First-principles data

r²SCAN predicts that NbSiC2 [P3m1, #156] (+2.4% uniaxial strain parallel to [0001]) has an electronic density of states near the Fermi level (within about 0.4 eV) of 0.207 states/eV per atom, a strain energy of 8.364 meV atom⁻¹ and a longitudinal stress in uniaxial tension (+) or compression (−) of 9.321 GPa.

GGA-PBEsol predicts that Mn [Fmmm] has an electronic density of states near the Fermi level (within about 0.4 eV) of 1.688 states/eV per atom and a maximum local spin moment of 1.404 μB. Experimentally, Mn (γ) has an ordered moment of 2.4 μB (for Mn, antiferromagnetic).

PBE+rVV10L gives FeMo [Cmmm, #65] an electronic density of states near the Fermi level (within about 0.4 eV) of 0.843 states/eV per atom and a maximum local spin moment of 2.075 μB.

LAK gives Fe5B2Si [I4/mcm] an electronic density of states near the Fermi level (within about 0.4 eV) of 0.447 states/eV per atom, a spin polarization near E_F of -41.16 % and a maximum local spin moment of 2.654 μB.

GGA-PBEsol predicts that CuZnO2 [P3m1] (+2.25% shear strain between [1-100] and [0001]) has an electronic density of states near the Fermi level (within about 0.4 eV) of 0.697 states/eV per atom, a strain energy of 0.390 meV atom⁻¹ and a tangential stress of 0.486 GPa.

GGA-PBEsol gives Ni4Au3Ag2Sn3 [P-3m1] an electronic density of states near the Fermi level (within about 0.4 eV) of 0.495 states/eV per atom.

SCAN predicts that MnNbB4 [Pmmm, #47] has an electronic density of states near the Fermi level (within about 0.4 eV) of 0.328 states/eV per atom and a maximum local spin moment of 3.217 μB.

GGA-PBE predicts that Nb3SnPb2O9 [P4/mmm, #123] (in the Pb2SnTi3O9 lattice) has an electronic density of states near the Fermi level (within about 0.4 eV) of 0.329 states/eV per atom.

r²SCAN gives WTaCN [P31m, #157] an electronic density of states near the Fermi level (within about 0.4 eV) of 0.091 states/eV per atom.

r²SCAN predicts that SbGa5As6 [P31m, #157] has an electronic density of states near the Fermi level (within about 0.4 eV) of 0.159 states/eV per atom.

GGA-PBE predicts that VN [I4/mmm] has an electronic density of states near the Fermi level (within about 0.4 eV) of 0.839 states/eV per atom, an ω_max(Γ) of the simulation cell of 511.8 cm^-1 and a maximum local spin moment of 0.247 μB.

r2SCAN+rVV10 gives Mn2HfSr3O9 [P4mm, #99] (-2.25% biaxial strain in (001), no Poisson relaxation) an electronic density of states near the Fermi level (within about 0.4 eV) of 0.244 states/eV per atom and a maximum local spin moment of 2.717 μB.

revPBE predicts that HfB12 [Fm-3m, #225] has an electronic density of states near the Fermi level (within about 0.4 eV) of 0.097 states/eV per atom.

DFT-LDA gives NbHf5N6 [C2/m, #12] (ε_biax = +1.5% in the (001) plane) an electronic density of states near the Fermi level (within about 0.4 eV) of 0.303 states/eV per atom.

GGA-PBEsol gives WTa6B7 [C2/m, #12] (in the Ta6WC7 lattice) an electronic density of states near the Fermi level (within about 0.4 eV) of 0.206 states/eV per atom.

MS2 gives SnHfGa2Cu2O8 [Imm2, #44] (in the Cu2In2HfSnO8 lattice) an electronic density of states near the Fermi level (within about 0.4 eV) of 0.235 states/eV per atom, a spin polarization near E_F of -64.61 % and a maximum local spin moment of 0.318 μB.

GGA-PBE gives PdCo7Fe8 [P4/mmm, #123] an electronic density of states near the Fermi level (within about 0.4 eV) of 0.753 states/eV per atom, a spin polarization near E_F of -61.57 % and a maximum local spin moment of 2.905 μB.

GGA-PBEsol predicts that Ba3Ru2S7 [C2/m] (at 1 GPa) has an electronic density of states near the Fermi level (within about 0.4 eV) of 0.688 states/eV per atom.

DFT-LDA predicts that CdS [P-6m2, #187] has an electronic density of states near the Fermi level (within about 0.4 eV) of 0.241 states/eV per atom.

r²SCAN predicts that Al8CuAg6Pt [Pmmm, #47] has an electronic density of states near the Fermi level (within about 0.4 eV) of 0.315 states/eV per atom.

GGA-PBE gives Cu4Zn4AsP3 [P-43m] an electronic density of states near the Fermi level (within about 0.4 eV) of 0.092 states/eV per atom.

AM05 predicts that WTa3O8 [Immm, #71] (under an applied pressure of 20 GPa) has an electronic density of states near the Fermi level (within about 0.4 eV) of 0.394 states/eV per atom.

rev-vdW-DF2 predicts that Mo3TiSe8 [Imm2, #44] has an electronic density of states near the Fermi level (within about 0.4 eV) of 0.391 states/eV per atom.

GGA-PBEsol predicts that K3W2OBr10 [I4/mmm] (remark: doubtful) has an electronic density of states near the Fermi level (within about 0.4 eV) of 0.593 states/eV per atom.

r²SCAN predicts that ordered Ta0.5Nb0.5Ru [P4mm, #99] (ε_biax = +4.5% in the (110) plane) has an electronic density of states near the Fermi level (within about 0.4 eV) of 0.768 states/eV per atom, a strain energy of 55.25 meV atom⁻¹ and a mean in-plane stress σ_∥ (positive = tensile) of 11.17 GPa.

GGA-PBEsol gives NbW2RuO8 [Cmmm, #65] (under an applied pressure of 6 GPa) (remark: doubtful) an electronic density of states near the Fermi level (within about 0.4 eV) of 0.305 states/eV per atom.

GGA-PBEsol predicts that PbHf3Se8 [Cmmm] (+0.75% uniaxial strain along [010]) has an electronic density of states near the Fermi level (within about 0.4 eV) of 0.431 states/eV per atom, a strain energy of 0.444 meV atom⁻¹ and a longitudinal stress in uniaxial tension (+) or compression (−) of 0.741 GPa.

rev-vdW-DF2 predicts that ordered Ta0.5Nb0.5Al5 [P312, #149] (ε_biax = +1.5% in the (0001) plane) (remark: doubtful) has an electronic density of states near the Fermi level (within about 0.4 eV) of 0.472 states/eV per atom.

revPBE gives Cr3Ti3C2N4 [P3m1, #156] (remark: doubtful) an electronic density of states near the Fermi level (within about 0.4 eV) of 0.516 states/eV per atom and a maximum local spin moment of 2.108 μB.

AM05 predicts that Fe7Ge4 [P-6m2] has an electronic density of states near the Fermi level (within about 0.4 eV) of 0.904 states/eV per atom, a spin polarization near E_F of -35.96 % and a maximum local spin moment of 2.329 μB.

SCAN gives CaZn2 [Imma] an electronic density of states near the Fermi level (within about 0.4 eV) of 0.483 states/eV per atom.

LAK predicts that Ni4CoSi10 [R-3m, #166] (under an applied pressure of 9 GPa) has an electronic density of states near the Fermi level (within about 0.4 eV) of 0.170 states/eV per atom.